Simulation summary

Calculations on an ordered monolayer of the thiol C18H38S (R-SH → RS* + H*, R = octadecyl, H* on a surface anion) on clean MgO(100) (coverage 3.25 molecules nm⁻², 2 per surface cell) with r²SCAN+rVV10 on rev-vdW-DF2 geometries (remark: this kind of calculation missed its lab check; such changes were mostly too negative; protons moved, so the layer isn't quite the equation's product) yield a coating-induced work function change Δφ from the vacuum level shift under flat-band conditions of 0.62 eV.

With r²SCAN+rVV10 on rev-vdW-DF2 geometries, we obtain for an ordered monolayer of the amine C10H6F17N (R-NH2 → RNH2*, R = 1H,1H,2H,2H-perfluorodecyl) on clean RuAl(110) (coverage 2.66 molecules nm⁻², 1 per surface cell) (remark: this kind of calculation missed its lab check; r2SCAN+rVV10's magnetism here may be an artefact; such changes were mostly too negative) a work function change upon coating of -1.10 eV.

Calculations on an ordered monolayer of the thiol C11H22S (R-SH → RS* + ½ H2, R = undec-10-enyl) on bare Ta(110) surface (coverage 4.35 molecules nm⁻², 1 per surface cell) with rev-vdW-DF2 (remark: this kind of calculation missed its lab check; such changes were mostly too negative) yield a work function change upon coating of -2.08 eV.

Calculations on an ordered monolayer of the alcohol C18H38O (R-OH → RO* + ½ H2, R = octadecyl) on bare Co(0001) surface (coverage 3.81 molecules nm⁻², 1 per surface cell) with rev-vdW-DF2 (remark: this kind of calculation missed its lab check; such changes were mostly too negative) yield a work function change upon coating of -1.86 eV.